DFT results

Compound  Space group  Case  Theory  Remark  Result
amorphous InGaZnO₄ quenched at 3 K/ps  -  O atom (bonded to 1 Ga and 3 Zn; 3.88 Å from the defect) at interstitial H (charge +1; as a hydroxyl; nearest metals Ga at 2.4 Å, In at 2.6 Å, Zn at 2.7 Å, Zn at 2.7 Å and Ga at 2.9 Å)  r2SCAN  such values missed their lab check; a learned potential made the glass  NQCC C_Q for ¹⁷O -1.88 MHz; η (EFG) 0.88
amorphous In-Zn oxide (In:Zn = 1:1)  -  O atom (bonded to 1 In and 3 Zn; 3.55 Å from the defect) at interstitial H (charge -1; as a hydroxyl; nearest metals Zn at 2.4 Å, Zn at 2.4 Å, Zn at 2.5 Å, In at 2.7 Å and In at 3.0 Å)  r2SCAN  not checked against measurements; a learned potential made the glass; it may ionize in a larger cell; metals trap two of the electrons, and in HSE06 such forms are almost never as stable as charge +1; without the cell's charged background, about 0.2 eV higher per unit of positive charge; with the core hole its sign may differ  initial-state O 1s core-level shift (CLS) from the mean O binding energy in the defect-free film 0.05 eV; initial-state O 1s core-level shift (CLS) from the same atom's binding energy in the pristine structure 0.04 eV
gas-phase dissociative ionization e⁻ + PHEt → PH + C2H5⁺ + 2 e⁻  -  -  CCSD(T)//ωB97X-D3(BJ)  not checked against measurements  thermodynamic threshold (T = 0 K) 10.80 eV
amorphous In-Ga-Zn oxide (In:Ga:Zn = 3:1:2)  -  Zn atom (bonded to 4 O; 3.67 Å from the defect) at interstitial H (charge +1; as a hydroxyl; nearest metals Zn at 2.2 Å, Ga at 2.5 Å, Ga at 2.8 Å, Zn at 2.8 Å and In at 3.0 Å)  LAK on r²SCAN geometries  such values missed their lab check; a learned potential made the glass; the sign means little, as η is near 1  electric quadrupole interaction constant C_Q(⁶⁷Zn) 21.4 MHz
elemental silicon (Si)  -  Siᵢ, in its lowest form at each charge  DD-r²SCAN  -  (0/-1) defect level above the top of the valence band 0.99 eV; d(E_T − E_V)/dp, 0/-1 level -9 meV/GPa; ∂(E_CBM − ε(0/-1))/∂P -8 meV/GPa
S substituting for Mo at the coincidence interface of tetragonal MoSi2(110) with β-Si3N4(0001)  -  one solute atom per 0.53 nm², matched at 3:1 surface cells, rotated by 29.9°, Si3N4 strained by 3.1% and 2.8%  r2SCAN  not checked against measurements; an idealized interface, with no sites tried inside the Si3N4  E_seg at the most stable segregation site, relative to a substitutional site in bulk MoSi₂ (negative if bound) -5.18 eV
4H-SiC  P63mc  N on C's site next to a vacancy of Si, in its lowest form at each charge  r2SCAN  not checked against measurements  lowest eigenvalue of the elastic dipole tensor in charge state -1, with the Fermi level at the VBM (positive for lattice expansion) -3.8 eV; second-largest principal value of the elastic dipole tensor P_ij at q = -1 with the Fermi level at the valence band edge (positive sign for expansion) -1.0 eV; largest principal value of the elastic dipole tensor in charge state -1 with the Fermi level at the VBM (positive for lattice expansion) 5.2 eV
O vacancy near the interface of HfO₂/SiO₂ on Si(001)  -  0.1 Å into the amorphous HfO2 from interface 2, the first interface of SiO2 with HfO2, at a site bonded to 2 Hf + 1 Si, Fermi level at the VBM of Si, against O2 molecules  HSE06  one site in one model; not converged with the cell's size; not checked against measurements  formation energy of the -1 charge state 7.01 eV
NH₂NH* → NH₂* + NH* on Hf/N-terminated HfN(100)  -  -  r²SCAN+rVV10//rev-vdW-DF2  not checked against measurements; the program warned about an electronic state  reaction energy with each species adsorbed separately -1.69 eV
HN(CH₃)₂(ads) → N(CH₃)₂(ads) + H(ads) on CoAl(110) with mixed Al/Co termination  -  -  RPBE//rev-vdW-DF2  -  forward barrier E_a,fwd, referenced to the adsorbed reactant 1.17 eV; E_TS − E(gas-phase reactant) 0.90 eV
gaseous HfCp2⁺  -  cation of: bis(cyclopentadienyl)hafnium  ωB97M-V//ωB97X-D3(BJ)  -  multiplicity of the electronic ground state 2
reaction AlF(OH)₂(g) + e⁻ → AlF(OH)(g) + OH⁻(g)  -  -  ωB97M-V//ωB97X-D3(BJ)  not checked against measurements  thermodynamic threshold (T = 0 K) 3.82 eV
Cu in place of one Ru atom 3.0 Å below the Ru(10-10) surface  -  -  RPBE on rescaled rev-vdW-DF2 geometries  the same calculation in rev-vdW-DF2 missed its lab check on pure metals  substitution energy of Cu for Ru relative to bulk Cu and bulk Ru 0.92 eV; segregation energy relative to the equivalent site 4.6 Å below the surface (negative if this site is favored) 0.13 eV
amorphous mixed oxide of indium, gallium and zinc in the atomic proportions 1:3:6  -  O atom (neighbours Zn at 1.82 Å (which has 4 O), Zn at 1.89 Å (4 O), Zn at 1.91 Å (4 O); 2.63 Å from the defect) at an O vacancy (charge +2; the missing O was bonded to 1 Ga and 2 Zn; nearest metals Zn at 1.9 Å, Ga at 2.4 Å, Zn at 2.5 Å, Ga at 2.8 Å and Zn at 3.6 Å)  r2SCAN  not checked against measurements; a learned potential made the glass; without the cell's charged background, about 0.2 eV higher per unit of positive charge; with the core hole its sign may differ  initial-state O 1s core-level shift (CLS) from the mean O binding energy in the defect-free film -0.80 eV; initial-state O 1s core-level shift (CLS) from the same atom's binding energy in the pristine structure -0.86 eV
dissociation of adsorbed CH₃NH₂ into adsorbed CH₃ and NH₂ on the Si-terminated NbSi₂(10-12) surface  -  -  RPBE//rev-vdW-DF2  -  E_TS − E(gas-phase reactant) 1.13 eV
ZrO₂ with the monoclinic P21/c structure and dual cation substitution by Lu (6.25%) and Ta (6.25%)  -  stress-free, one quasi-random Zr28Lu2Ta2O64 cell  PBEsol  not checked against measurements  short lattice constant of the pseudocubic cell 5.127 Å; intermediate-length cell edge in the pseudocubic setting 5.210 Å; longest pseudocubic axis 5.294 Å
OH-terminated a-Al₂O₃ (rearranged) after substitution of F for 1.8 OH per nm²  -  reaction OH(surface) + 1/2 F2(g) → F(surface) + 1/2 O2(g) + 1/2 H2(g), 1.11 nm² cell  HSE06//r²SCAN+rVV10  not checked against measurements; one patch of a glass that a learned potential made  mean differential reaction energy over the range from zero to this coverage -0.82 eV
gaseous Cr(CO)5  -  -  PBE0-D3(BJ)  -  dipole moment of the molecule, μ 2.30 D; E_HOMO -7.08 eV; calculated HOMO-LUMO energy gap 3.70 eV; E_ZPE 112.5 kJ/mol; S⦵(298 K) 430 J/(mol K); harmonic IR peak position of the most intense band 2081 cm-1
non-crystalline Ga-Zn oxide of metal composition Ga:Zn = 5:1  -  O atom (bonded to 2 Ga and 1 Zn; 3.93 Å from the defect) at an O vacancy (charge 0; the missing O was bonded to 3 Ga; nearest metals Ga at 1.6 Å, Ga at 1.6 Å, Ga at 2.3 Å, Ga at 3.3 Å and Ga at 3.7 Å)  HSE06 on r²SCAN geometries  such values missed their lab check; a learned potential made the glass; the sign means little, as η is near 1  NQCC C_Q for ¹⁷O -5.62 MHz
gas-phase dissociative ionization e⁻ + ZrEt → Zr⁺ + C2H5 + 2 e⁻  -  -  PBE0-D3(BJ)//ωB97X-D3(BJ)  not checked against measurements; a ground state's spin is unsure; an atom's spin-orbit lowering may be too small  thermodynamic threshold (T = 0 K) 8.80 eV
gas-phase oxygen transfer RhCp + N2O → RhOCp + N2  -  -  CCSD(T)//ωB97X-D3(BJ)  the same calculation in ωB97M-V missed its lab check on activation energies; its basis overbinds saddles with such heavy atoms, so the barrier is probably too low  Δ‡H at 298 K (triplet PES, referenced to separated reactants) -55.5 kJ/mol
monoclinic hafnium(IV) oxide  -  Li_Hf, charge -3, no free-carrier scattering, 1e20 defects/cm³, averaged over directions  PBEsol (partly with r²SCAN force constants) + T-matrix and Boltzmann transport  the same calculation in r2SCAN missed its lab check on dopants that give free carriers; the defect's scattering is probably a little low; the host's anharmonic force constants fit less well than usual; rough, as an atom is too loosely held to be harmonic  lattice thermal conductivity κ_L at room temperature including only the force-constant perturbation of the defect 8.18 W/m-K
N on O's site in amorphous In-Ga-Zn oxide (In:Ga:Zn = 1:4:1)  -  at an O site originally bonded to Ga at 1.83 Å, Ga at 1.87 Å, Ga at 1.97 Å, Fermi level at the conduction band minimum, against ½N2 and ½O2  HSE06 (relaxed in HSE06)  a learned potential made the glass; not checked against measurements, and a related check on crystals missed; one site in one model  energy required to form the defect in charge state +1 6.19 eV; energy required to form the defect in charge state 0 4.88 eV; energy required to form the defect in charge state -1 3.50 eV
H in place of O at the 180° domain wall on (21-30) in wurtzite ZnO  -  an IDB* with a kink every 2½ cells, whose step moves those kinks, charge +1, one defect per 89 Å² of wall  r²SCAN+rVV10  not checked against measurements  energy barrier for moving the defect-free domain wall over the same wall area 0.491 eV